DFT results

a TaN (10-10) [P-6m2]/ZrO<sub>2</sub> (110) [P2<sub>1</sub>/c] stack was studied in r2SCAN+rVV10 with HSE06 band edges (remark: this method failed a lab check: a barrier's change between two metals on one substrate), where its Schottky barrier Φ<sub>n</sub> equals 1.56 eV and its Schottky barrier Φ<sub>p</sub> equals 3.64 eV.
Co (0001) [P6<sub>3</sub>/mmc]/GaP (111)A [F-43m], coincidence cell 2 was studied in r2SCAN+rVV10, where its shortest film–substrate distance equals 2.26 Å and its interface dipole Δ equals 0.451 eV.
the β-Ga<sub>2</sub>O<sub>3</sub>/β-Al<sub>x</sub>In<sub>1−x</sub>GaO<sub>3</sub> (x = 0.75) heterojunction, coherently strained to (001)-oriented β-Al<sub>0.5</sub>Ga<sub>1.5</sub>O<sub>3</sub> was studied in a dielectric-dependent hybrid+SOC (remark: this method failed a lab check: barrier for holes), where its VBO (β-Ga<sub>2</sub>O<sub>3</sub> relative to β-Al<sub>0.75</sub>In<sub>0.25</sub>GaO<sub>3</sub>) equals 0.0177 eV.
Within r2SCAN+rVV10 with HSE06 band edges, the TlBiTe<sub>2</sub> (0001) [R-3m]/Zn<sub>3</sub>Mo<sub>2</sub>O<sub>9</sub> (001) [P2<sub>1</sub>/m] heterojunction is found to have a VBO (TlBiTe<sub>2</sub> relative to Zn<sub>3</sub>Mo<sub>2</sub>O<sub>9</sub>) of 2.68 eV and a CBO (TlBiTe<sub>2</sub> relative to Zn<sub>3</sub>Mo<sub>2</sub>O<sub>9</sub>) of -1.53 eV.
Within r2SCAN+rVV10, Cu<sub>3</sub>Sn (021) [Pmmn]/GdInO<sub>3</sub> (11-20) [P6<sub>3</sub>cm] (remark: this method failed a lab check: work of separation) is found to have an ideal work of separation of 1.13 J/m^2.
Within r2SCAN+rVV10 with HSE06 band edges, C2/m Al2O3(100) on Fm-3m BaS(100) is found to have a VBO (Al<sub>2</sub>O<sub>3</sub> relative to BaS) of -2.67 eV and a CBO (Al<sub>2</sub>O<sub>3</sub> relative to BaS) of 0.904 eV.
P63/mmc Ti(0001) on P63/mmc BN(0001) was studied in r2SCAN+rVV10 with HSE06 band edges (remark: this method failed a lab check: a barrier's change between two metals on one substrate), where its Schottky barrier Φ<sub>n</sub> equals 2.01 eV and its Schottky barrier Φ<sub>p</sub> equals 3.51 eV.
Within r2SCAN+rVV10, ZnSe (111)B [F-43m]/Sb<sub>2</sub>TeSe<sub>2</sub> (0001) [R3m], coincidence cell 2 is found to have an ideal work of separation of 0.430 J/m^2 and a shortest film–substrate distance of 2.61 Å.
BaS (100) [Fm-3m]/BaCeO<sub>3</sub> (010) [Pnma] was studied in r2SCAN+rVV10, where its ideal work of separation equals 1.31 J/m^2, its shortest film–substrate distance equals 2.81 Å and its interface dipole Δ equals 1.16 eV.
Within r2SCAN+rVV10, Ti (0001) [P6<sub>3</sub>/mmc]/Cr (100) [Im-3m], coincidence cell 2 is found to have an ideal work of separation of 4.04 J/m^2 and a shortest film–substrate distance of 2.47 Å.
Within r2SCAN+rVV10, P-3m1 MgI2(0001) on I-42d CuInSe2(101) is found to have an ideal work of separation of 0.173 J/m^2, a shortest film–substrate distance of 3.63 Å and an interface dipole Δ of -0.0965 eV.
Within r2SCAN+rVV10, CaF<sub>2</sub> (110) [Fm-3m]/YTaO<sub>4</sub> (001) [P2/c], coincidence cell 2 is found to have an ideal work of separation of 0.839 J/m^2, a shortest film–substrate distance of 2.21 Å and an interface dipole Δ of -2.40 eV.
Within r2SCAN+rVV10 with HSE06 band edges, Fm-3m Tl2PtCl6(111) on Fm-3m BaF2(111) is found to have a VBO (Tl<sub>2</sub>PtCl<sub>6</sub> relative to BaF<sub>2</sub>) of 1.85 eV and a CBO (Tl<sub>2</sub>PtCl<sub>6</sub> relative to BaF<sub>2</sub>) of -4.43 eV.
Within r2SCAN+rVV10, Ta (110) [Im-3m]/CdF<sub>2</sub> (110) [Fm-3m], coincidence cell 2 (remark: this method failed a lab check: work of separation) is found to have an ideal work of separation of 2.48 J/m^2.
the MgS (100) [Fm-3m]/BN (0001) [P6<sub>3</sub>/mmc] heterojunction was studied in r2SCAN+rVV10 with HSE06 band edges, where its VBO (MgS relative to BN) equals 0.886 eV and its CBO (MgS relative to BN) equals -0.797 eV.
RbC9 [C2/m] was studied in r2SCAN meta-GGA, where its crystallographic density D<sub>x</sub> equals 2.38 g/cm³, its energy relative to competing phases equals 0 meV per atom, its E<sub>coh</sub> equals 6.98 eV/atom and its N(E<sub>F</sub>) equals 0.20 per eV per atom.